First-principles data

β-Si3N4 (space group P63/m), P on Si's site next to P on Si's site, charge -1, spin 1/2, about C1 symmetry, nucleus: N with 3 Si at 1.72 to 1.74 Å, 3.04 Å from the atom with the most spin
functional: r²SCAN on HSE06 geometries
remark: this charge is never the stable one
¹⁴N nuclear quadrupole coupling constant: -2.43 MHz
Voronoi spin population of the atom: 0.043 electrons

wurtzite AlN (space group P6_3mc, hexagonal), carbon-for-nitrogen substitution, charge +2, spin 1/2, about Cs symmetry, nucleus: N with 4 Al at 1.84 to 1.91 Å, 3.16 Å from the atom with the most spin, mean of 2 alike
functional: r²SCAN on HSE06 geometries
remark: this charge is never the stable one; the ground state is unsure; the sign means little, as η is near 1
¹⁴N nuclear quadrupole coupling constant: -0.38 MHz

Si2N2O (space group Cmc2_1, orthorhombic), hydrogen interstitial, charge 0, spin 1/2, about Cs symmetry, nucleus: N with 3 Si at 1.72 to 1.73 Å, 2.55 Å from the atom with the most spin, mean of 2 alike
functional: r²SCAN on HSE06 geometries
remark: this charge is never the stable one
¹⁴N nuclear quadrupole coupling constant: -2.12 MHz
Voronoi spin population of the atom: 0.035 electrons

alpha-GaN, complex of a gallium monovacancy and an iron-for-gallium substitution, charge -2, spin 3, about C1 symmetry, nucleus: N with 1 Fe at 1.84 Å and 2 Ga at 1.86 to 1.87 Å, 1.84 Å from the atom with the most spin
functional: PBEsol on HSE06 geometries
remark: not a gapped ground state in this method; the sign means little, as η is near 1
¹⁴N nuclear quadrupole coupling constant: 1.17 MHz